DFT results

We ran scalar-relativistic CCSD(T) on an isolated pair of neutral V and Mn atoms (lowest electronic state found, head-on collision, by centre-of-mass energy) (remark: not checked against measurements) and found that its distance of closest approach (at 30 eV) is 1.075 Å, its distance of closest approach (at 100 eV) is 0.872 Å, its distance of closest approach (at 300 eV) is 0.687 Å, its distance of closest approach (at 1000 eV) is 0.507 Å and its distance of closest approach (at 3000 eV) is 0.3415 Å.
We ran rev-vdW-DF2 on O2* → 2 O* on W(110) (remark: it probably has a faster way to split; the saddle is mainly another motion than the bond's breaking) and found that its O-O distance in the transition state (breaking bond) is 1.30 Å, its magnitude of the transition state's imaginary frequency (rigid slab) is 118 cm-1, its net Bader charge on the adsorbate in the transition state is -0.75 e and its zero-point correction to the forward barrier is -0.02 eV.
When one CO2 molecule on free-standing monolayer h-BN with a ten-atom hole (two fused rings) whose 8 rim atoms each carry one H (the relaxed defect's two sides differ, and one is called the upper) is calculated with transition-state theory on r2SCAN+rVV10 (remark: not checked against measurements; rough, by a factor of ten or more; no tunnelling), the log10 of the rate of crossing the barrier through the sheet in s⁻¹ (per opening, from the gas at 1 bar, 25 °C) is 4.8, the log10 of the prefactor for crossing the barrier through the sheet in s⁻¹ (per opening, from the gas at 1 bar, 25 °C) is 5.2, the log10 of the rate of crossing the barrier through the sheet in s⁻¹ (per opening, from the gas at 1 bar, 400 °C) is 5.5 and the log10 of the prefactor for crossing the barrier through the sheet in s⁻¹ (per opening, from the gas at 1 bar, 400 °C) is 5.7.
We ran BEEF-vdW on rescaled rev-vdW-DF2 geometries on H at a subsurface interstitial site of Rh(110) (H in its lowest-energy position at depths up to 2.15 Å, 1.6 atoms nm⁻²) (remark: the same calculation in rev-vdW-DF2 missed its lab check on pure metals) and found that its absorption energy (H taken from gaseous ½ H2, negative if exothermic) is 0.42 eV and its energy relative to H on the surface is 0.63 eV.
When the gas-phase reaction ZnCl2 + H2O → ZnCl(OH) + HCl is calculated with transition-state theory on ωB97M-V (remark: not checked against measurements; the saddle lies below the separated products; the barrier from the reactants' complex may be much higher), the log10 of the rate per molecule in s⁻¹ under 100 Pa of the co-reactant (200 °C) is -2.3, the log10 of the rate per molecule in s⁻¹ under 100 Pa of the co-reactant (300 °C) is -1.1 and the log10 of the rate per molecule in s⁻¹ under 100 Pa of the co-reactant (400 °C) is -0.3.
We ran DFT (r2SCAN) on an In atom (bonded to 5 O; to 6 O without the defect; 2.66 Å from the defect) at an O vacancy (charge +2; the missing O was bonded to 2 In and 2 Zn; nearest metals In at 2.2 Å, Zn at 2.5 Å, Zn at 2.5 Å, In at 2.7 Å and In at 3.2 Å) in amorphous In-Zn oxide (In:Zn = 1:3) (remark: not checked against measurements; a learned potential made the glass; without the cell's charged background, about 0.2 eV higher per unit of positive charge; with the core hole its sign may differ) and found that its initial-state In 1s binding-energy shift (relative to its element's mean in the defect-free film) is 0.26 eV and its initial-state In 1s binding-energy shift (relative to the same atom without the defect) is 0.09 eV.
We ran PBEsol (partly with r2SCAN force constants) + T-matrix on the point defect Sc_{C} in beta-SiC (q = +1, Sc displaced from the lattice site on relaxation, similar to a vacancy–interstitial complex) (remark: not checked against measurements; the defect's scattering is probably a little low; a weak resonance can come from the cell's size; from a small supercell, whose images affect the defect strongly) and found that its resonant phonon-scattering frequency is 5.7 THz.
We ran r2SCAN+rVV10 on a slab model of the orthorhombic Pca21 HfO2 (110) surface (free-standing, 10 cation layers) (polar c axis, bare surfaces) (remark: not checked against measurements; the k-mesh can miss a band edge) and found that its ionisation energy (mean of both faces) is 5.85 eV, its electron affinity (mean of both faces) is 1.60 eV and its calculated band gap (counting any surface states) is 4.25 eV.
When N on O's site in amorphous In-Zn oxide (In:Zn = 2:1) (at an O site originally bonded to Zn at 1.87 Å, In at 2.04 Å, Zn at 2.05 Å) is calculated with DFT (r2SCAN) (remark: a learned potential made the glass; not checked against measurements, and a related check on crystals missed; a single hole may be bound too weakly; one site in one model; in a larger cell the conduction band may take its electrons), the transition level below conduction band (+1/0) is 0.27 eV, the transition level below conduction band (0/-1) is -0.17 eV, the transition level above valence band (+1/0) is 0.51 eV and the transition level above valence band (0/-1) is 0.95 eV.
We ran transition-state theory on rev-vdW-DF2//r2SCAN+rVV10 on the reaction Mo(C6H6)2 → Mo(C6H6)* + C6H6 on OH-terminated amorphous Ta2O5 (4.7 OH nm⁻²) (1.27 nm² supercell, gas pressure 10 Pa) (remark: this method missed its lab check on sticking probabilities; a lower path may exist; a structure isn't fully relaxed; one patch of a glass that a learned potential made; the adsorbed product is no minimum; the products lie above the transition state; the slab has a lower form; with estimated vibrations) and found that its log10 of the net rate per site in s⁻¹, ignoring competing reactions (150 °C) is -17.6, its log10 of the net rate per site in s⁻¹, ignoring competing reactions (250 °C) is -13.6, its log10 of the net rate per site in s⁻¹, ignoring competing reactions (350 °C) is -11.0 and its log10 of the net rate per site in s⁻¹, ignoring competing reactions (450 °C) is -9.0.
We ran rev-vdW-DF2//r2SCAN+rVV10 on SiMe3Cl adsorbed on a free sheet of graphene (molecular adsorption, coverage 0.77 nm⁻²) (remark: not checked against measurements) and found that its adsorption energy (negative if bound) is -0.36 eV.
When a Ga atom (bonded to 4 O; 3.12 Å from the defect) at interstitial H (charge +1; as a hydroxyl; nearest metals Ga at 2.4 Å, In at 2.7 Å, In at 2.8 Å, Ga at 3.1 Å and Ga at 3.3 Å) in amorphous In-Ga-O with In:Ga = 1:1 is calculated with LAK on r2SCAN geometries (remark: such values missed their lab check; a learned potential made the glass), the quadrupole coupling C_Q of ⁷¹Ga is 7.3 MHz.